Simulation summary

At the GFN1-xTB (tight binding) level, AsB2P [No. 115] (-2.4% uniaxial strain parallel to [100]) shows a cell volume per atom of 12.3 Å³/atom. According to HISS, the Sr-Mg-Zn compound SrMgZn [No. 129] has a mean density of states in a window of roughly ±0.2 eV centred on EF of 0.493 states/eV per atom. At the GGA-PBEsol level, RbFeSe2 (rubidium iron selenide) [No. 15] shows a largest on-site spin moment of 2.743 Bohr magnetons. In experiments on RbFeSe2 (C2/c), the ordered moment is 2.66 μB (for Fe, moment perpendicular to chain). At the DFT-LDA level, Ag2O5Sc2Se2Sr3 [No. 139] (remark: doubtful: it includes the strain energy of another functional's geometry) shows an E_f of -2.65 eV atom⁻¹. At the LAK level, BaPbTi2O6 (barium lead titanium oxide) [No. 25] shows a calculated minimum vertical band gap of 3.022 eV. At the AM05 level, the Ba-In-Ga compound BaIn2Ga2 [No. 139] shows an E_f of -0.46 eV atom⁻¹. According to GGA-PBEsol, RbAgTe (rubidium silver telluride) [No. 187] has a calculated energy gap of 0.32 eV. According to DFT-LDA, Be2PdO4 (beryllium palladium oxide) [No. 65] has a cell volume per atom of 8.1 Å³/atom.